With r2SCAN ΔSCF on r2SCAN+rVV10 geometries, we obtain for an F atom (bonded to C; F-C 1.34 Å; one of 3 alike) of intact adsorbed hexafluoroacetylacetone (enol) on hydroxylated m-HfO2(001) at a bridging OH coverage of 7.6 nm⁻² (coverage 0.95 per nm²) (remark: its lab check passed, but had no case like this; at best metastable, as a reacted form is lower) a F 1s BE (vs. E_vac of the adsorbate-free surface, one-point calibration to experiment) of 693.14 eV.